[HSE06 ΔSCF] amorphous Al2O3 capped with amorphous ZrO2, O atom (bonded to 3 Zr at 2.02 to 2.21 Å; 2.3 Å from the defect's centre; 0.7 Å into the amorphous ZrO2 from the interface) at an O vacancy (charge 0; 1.8 Å into the amorphous ZrO2 from the interface) in a stack (remark: atoms' shifts narrowly missed their lab check; one small model of the interface): O 1s core-level shift relative to the same atom in the defect-free structure = 0.07 eV
[rev-vdW-DF2//r2SCAN+rVV10] SiH2Cl2 adsorbed on bare GaP(110), coverage 0.80 per nm², intact (remark: the same calculation in r2SCAN+rVV10 missed its lab check; at best metastable, as a reacted form is lower in r2SCAN+rVV10): adsorption energy (negative if bound) = -0.48 eV